- TaMo5 (C2/m): DFT-r2SCAN shear elastic modulus 120 GPa, elastic modulus 311 GPa
- α-Zr(0001) surface: r2SCAN+rVV10 γ_surf 2.0 J/m^2 [measured: Zr (α (hcp), P63/mmc): mean surface energy 1.9 J/m²]
- SrCa3O4 (Pm-3m): DFT-r2SCAN static dielectric constant κ 18
- PtZn4 (I4/m), (101) surface: DFT-r2SCAN γ_surf 1.2 J/m^2
- Ag2HgSiO4 (Fmm2): DFT-r2SCAN atomic volume 14 Å3/atom
- ilmenite-type ZnTiO3(10-14) surface, against: water: band alignment (HSE06, as a correction to r2SCAN+rVV10) HSE06 driving force for photocatalytic H₂ evolution at pH 7 0.49 eV, HSE06 driving force for water oxidation at pH 7 3.06 eV, lower of the HSE06 driving forces for hydrogen and oxygen evolution at pH 7 0.49 eV
- Sb2AsS2(20-1) surface (C2/m): the study of adsorption in HSE06 (starting from r2SCAN+rVV10's structures) CO adsorption energy (HSE06) -0.08 eV
- Co3Sn4 (C2/m): DFT-r2SCAN formation energy 0.1 eV atom⁻¹
- Mg3Ag2(001) surface (I4/mmm): DFT-r2SCAN WF 3.4 eV
- perovskite SrBiO3(100) surface: DFT-r2SCAN γ_surf 0.7 J/m^2
- orthorhombic InVO4(011) surface: DFT-r2SCAN molecular H2 adsorption energy (DFT, r2SCAN) -0.18 eV
- CdSiAsP (I2_12_12_1): r2SCAN+rVV10 shear elastic modulus 38 GPa, elastic modulus 98 GPa